At the HSE06 level, H_i diffusion in ordered zinc-blende Si0.5Ge0.5 (q=+1) shows a barrier to long-range migration in 3D of 0.63 eV.
At the r²SCAN+rVV10 on a learned potential's paths level, Mg vacancy hopping in Mg2CdTeSe2 [Cmc2_1] (ion charge: 2, path: the easiest) shows an Em of 0.74 eV.
According to RPA+ on HSE06's orbitals, P_i diffusion in rock-salt MgO (q=+3) (remark: this method missed its lab check) has a barrier to long-range migration in 3D of 1.97 eV.
At the HSE06 on a learned potential's paths level, N_i diffusion in antiperovskite Ca3BiN [Pm-3m] (path: the easiest) shows an Em of 1.09 eV.
At the r²SCAN level, vacancy-assisted diffusion of substitutional Se on As sites in zinc-blende AlAs (q=-2) shows an E_mig for 3D diffusion of 2.82 eV and a highest TS energy among impurity hops of 2.44 eV.
At the RPA+ on r²SCAN's orbitals level, Zn migration by the interstitial mechanism in HfZrO4 (ordered ferroelectric, charge +2) (remark: this method missed its lab check) shows an energy barrier to migration along [1 0 0] of 1.66 eV.
At the CCSD(T) embedded in RPA+ level, S migration by the vacancy mechanism in BaS (rock-salt, charge +2) (remark: not checked against measurements) shows a migration energy for a nearest-neighbour jump of 4.54 Å of 1.64 eV.
According to HSE06 on a learned potential's paths, Mg vacancy hopping in chalcopyrite MgSiP2 (ion charge: 2, path: the easiest) has an Em of 0.46 eV.
According to RPA+ on r²SCAN's orbitals, Be_i diffusion in tetragonal SrTiO3 (q=+2) (remark: this method missed its lab check) has a barrier to long-range migration in 3D of 1.31 eV.
At the r²SCAN+U on a learned potential's paths level, F migration by the vacancy mechanism in NaFe3Al6Si6O21(BO3)3F [R3m] (charge: -1, path: the easiest) shows an Em of 5.59 eV.
According to HSE06, Ge_i diffusion in ordered zinc-blende In0.5Ga0.5As (q=+2) has a migration barrier in the (0 0 1) plane of 1.16 eV.
According to r²SCAN, vacancy-assisted diffusion of substitutional S on O sites in monoclinic HfO2 (q=0) has a migration barrier in the (1 0 0) plane of 3.01 eV and an upper limit on E_mig for 3D diffusion of 3.11 eV.
According to HSE06, Mo migration by the interstitial mechanism in YF3 [Pnma] (orthorhombic, charge +2, unpaired electrons: 2) has a migration energy (Em) parallel to [0 1 0] of 1.86 eV.
At the RPA+ on HSE06's orbitals level, Sn migration by the interstitial mechanism in Ge (diamond-cubic, charge +2) (remark: The program warned of gap_may_close) shows a barrier to long-range migration in 3D of 1.19 eV.
At the CCSD(T) embedded in RPA+ level, Al_i diffusion in wurtzite GaN (q=+1) (remark: this method missed its lab check) shows a migration barrier in the (0 0 1) plane of 1.49 eV.
According to RPA+ on HSE06's orbitals, vacancy-assisted diffusion of substitutional S on O sites in bixbyite In2O3 (q=+2) (remark: this method missed its lab check) has a barrier to long-range migration in 3D of 2.44 eV.
According to r²SCAN, vacancy-assisted diffusion of substitutional Mg on Y sites in bixbyite Y2O3 (q=-4) (remark: The guest and the vacancy have formal charges of one sign, so they may repel, and be kept together only by the definition) has an E_mig for 3D diffusion of 2.31 eV and a highest TS energy among impurity hops of 1.70 eV.
According to RPA+ on HSE06's orbitals, Cu_i diffusion in zinc-blende GaP (q=+1) has a barrier to long-range migration in 3D of 0.42 eV.
At the RPA+ on r²SCAN's orbitals level, Ag_i diffusion in zinc-blende ZnSe (q=+1) (remark: this method missed its lab check) shows a barrier to long-range migration in 3D of 0.33 eV.
According to r²SCAN on a learned potential's paths, O vacancy hopping in double perovskite Ca2MgWO6 (ion charge: -2, path: the easiest) has an Em of 1.36 eV.
According to HSE06, In_i diffusion in bulk 2H-MoS2 (q=+1) (remark: r2SCAN's barrier changed by -0.25 eV from the smaller supercell to the larger, so it may not be converged in the cell's size) has a migration barrier in the (0 0 1) plane of 1.38 eV.
According to HSE06, W migration by the interstitial mechanism in ZrSiO4 [I41/amd] (zircon-type, charge +6) has a migration energy (Em) parallel to [0 0 1] of 1.46 eV.
At the RPA+ on HSE06's orbitals level, Au_i diffusion in diamond-cubic C (q=+1) shows a barrier to long-range migration in 3D of 5.07 eV.
At the RPA+ on r²SCAN's orbitals level, H_i diffusion in rutile TiO2 (q=+1) (remark: The test that the top is a first-order saddle didn't settle; this method missed its lab check) shows an energy barrier to migration along [0 0 1] of 0.78 eV.